- orthorhombic (Pca2_1) Hf0.5Zr0.5O2(001) ferroelectric capacitor with Mo(110) electrodes at zero bias, 8 cation planes thick, ordered alloy, bcc Mo strained to fit the film, abrupt single-domain model, polarization counted from cubic fluorite, with Zr in place of all the outermost cations at its top interface, polarized away from the top interface: LDA on r2SCAN+rVV10 geometries (remark: not checked against measurements) shift of the top interface's electron barrier from the stoichiometric interface's 0.22 eV
- orthorhombic (Pca2_1) HfO2(001) ferroelectric capacitor with W(110) electrodes at zero bias, 8 cation planes thick, bcc W strained to fit the film, abrupt single-domain model, polarization counted from cubic fluorite, with 1/2 H added for each outermost cation at its top interface, polarized away from the top interface: LDA on r2SCAN+rVV10 geometries (remark: not checked against measurements) shift of the top interface's electron barrier from the stoichiometric interface's 0.15 eV
- a shorted capacitor of polar (Pca21) Hf0.5Zr0.5O2 (001) between Si-ended CoSi2(001) electrodes, 8 cation planes thick, ordered alloy, fluorite-type CoSi2 strained to fit the film, abrupt single-domain model, polarization counted from cubic fluorite, with 1 O added for each outermost cation at its top interface, polarized toward the top interface: r2SCAN+rVV10 (remark: not checked against measurements; the electrode is strained by up to 5.1%; an electrode reconstructed) shift of the top interface's electron barrier from the stoichiometric interface's -0.35 eV
- w-Al0.67Sc0.33N(0001) capacitor (Pt(111) electrodes, shorted, V = 0), 8 cation planes thick, ordered alloy with zigzag chains of the rarer cation, fcc Pt strained to fit the film, abrupt single-domain model, with Ga in place of all the outermost cations at its top interface, polarized toward the top interface: LDA on r2SCAN+rVV10 geometries (remark: not checked against measurements) shift of the top interface's electron barrier from the stoichiometric interface's 0.04 eV
- short-circuited TiN(111)/ZrO2(001)/TiN(111) capacitor with a polar Pca2_1 film and Ti-terminated electrodes, 8 cation planes thick, rock-salt TiN strained to fit the film, abrupt single-domain model, polarization counted from cubic fluorite, with 1/2 N added for each outermost cation at its top interface, polarized toward the top interface: r2SCAN+rVV10 (remark: not checked against measurements; a band edge is near the Fermi level in r2SCAN+rVV10, so carriers may spill into the film in the reference capacitor; electrons in the film probably pin an interface's barrier in the reference capacitor) shift of the top interface's electron barrier from the stoichiometric interface's 0.26 eV
- short-circuited RuO2(100)/Hf0.5Zr0.5O2(001)/RuO2(100) capacitor with a polar Pca2_1 film and O-terminated electrodes, 8 cation planes thick, ordered alloy, rutile RuO2 strained to fit the film, abrupt single-domain model, polarization counted from cubic fluorite, with 1 O removed for each outermost cation at its top interface, polarized toward the top interface: r2SCAN+rVV10 (remark: not checked against measurements; an electrode reconstructed; sensitive to spin in the reference capacitor; the reference film became distorted at an interface) shift of the top interface's electron barrier from the stoichiometric interface's 0.22 eV
- a shorted capacitor of polar (Pca21) Hf0.5Zr0.5O2 (001) between Ti-ended TiN(111) electrodes, 8 cation planes thick, ordered alloy, rock-salt TiN strained to fit the film, single domain, polarization counted from cubic fluorite, with Ga in place of all the outermost cations and 1/2 O removed for each outermost cation at its top interface, polarized away from the top interface: r2SCAN+rVV10 (remark: not checked against measurements; an interface reacted; the film became distorted at an interface; the reference film became distorted at an interface) shift of the top interface's electron barrier from the stoichiometric interface's 1.22 eV
- wurtzite AlN(0001) sandwiched between short-circuited Ru(0001) electrodes, 8 cation planes thick, hcp Ru strained to fit the film, abrupt single-domain model, with 1/3 H added for each outermost cation at its top interface, polarized away from the top interface: TASK on r2SCAN+rVV10 geometries (remark: not checked against measurements; sensitive to the k-mesh; sensitive to the k-mesh in the reference capacitor) shift of the top interface's electron barrier from the stoichiometric interface's 0.08 eV